{"formula": "low-density a-InGaZnO4 (ρ = 5.24 g/cm³)", "case": "Zn atom (bonded to 4 O; 3.93 Å from the defect) at interstitial H (charge -1; as H on metal; nearest metals In at 1.7 Å, Ga at 3.1 Å, Ga at 3.5 Å, Zn at 3.7 Å and Ga at 3.7 Å)", "xc": "r²SCAN", "remark": "not checked against measurements; a learned potential made the glass; usually not the lowest form at this charge; without the cell's charged background, about 0.2 eV higher per unit of positive charge; with the core hole its sign may differ", "initial-state Zn 1s binding energy relative to the average for zinc in the defect-free film [eV]": -0.16, "initial-state contribution to the Zn 1s binding energy shift, referenced to the same atom with no defect present [eV]": 0.00}